Computed values

Crystal & Space group & Method & Result \\
\hline
TlBa2NpF8 & I-4m2 & r²SCAN & average electron effective mass 4.10 m₀ \\
orthorhombic PdYSi & #59 & r²SCAN & modulus of rigidity (G) 58.2 GPa; Young's modulus 150 GPa; Poisson's ratio (μ) 0.29; theoretical density 6.60 g/cc; hydrostatic bulk modulus 117 GPa; universal anisotropy factor A$_U$ 0.19 \\
monoclinic CrMgSiO$_5$ & #15 & r2SCAN+U shifted to the HSE06 gap & zero-frequency electronic refractive index 2.21; electronic contribution to the dielectric constant 4.90; n(589 nm) 2.96; long-wavelength birefringence 0.622; birefringence Δn at 589 nm 2.001; direct absorption onset at α = 1 μm⁻¹ 1.80 eV \\
Cu13Ga2 & P-1 & r²SCAN & average QTAIM charge of Cu -0.03 e; average QTAIM charge of Ga 0.23 e \\
orthorhombic Ru$_6$Zr$_5$Sc & #65 & r²SCAN & ΔH$_f$ -0.7 eV atom⁻¹ \\
C6N2Se2S2Cl2 & P21/c & HSE & theoretical band gap 1.1 eV \\
Bi3AsO7 & P-1 & HSE & theoretical band gap 3.4 eV \\
hexagonal In$_5$PtY$_3$ & #189 & r²SCAN & theoretical band gap 0.0 eV \\